With PBE, we obtain for Ga₂AlInO₆ (R3) an energy of mixing from GaAlO3 and GaInO3 in the R3c structure of 18.53 meV/atom. With PBEsol, we obtain for a neutral Nb vacancy (site 2 of 2) in TiNb2MoN4 (Pmm2) (32-atom cell) a density of states within about 0.4 eV of the Fermi level of 0.277 states/eV per atom.